Simulation summary

rev-vdW-DF2 predicts that CH2C(O)CHCO adsorbed on Ni(111) has a shortest bond from adsorbate C to surface Ni of 1.92 Å, a shortest bond from adsorbate O to surface Ni of 1.97 Å, a longest C-H bond length within the adsorbate of 1.11 Å, a longest C-C bond length within the adsorbate of 1.47 Å and a longest C-O bond length within the adsorbate of 1.35 Å.